PBEsol gives a tantalum atom occupying a germanium lattice site (Ta_Ge) in L12 Fe3Ge (1 in 8) a density of electronic states g(E) within roughly 0.4 eV on either side of the Fermi level of 0.917 states/eV per atom, a spin polarization near the Fermi level of -46.49 %, a net spin magnetisation per cell of 48.04 Bohr magnetons and a largest atomic spin magnetic moment of 2.155 Bohr magnetons. r2SCAN predicts that V8Ta3Hf (space group #156) has a density of electronic states g(E) within roughly 0.4 eV on either side of the Fermi level of 1.219 states/eV per atom.